## orthorhombic YBiS3 (space group Pnma)
r2SCAN results
volume: 26.1 Å³/atom

## Ru3Ir (space group P63/mmc)
r2SCAN results
bulk modulus: 350 GPa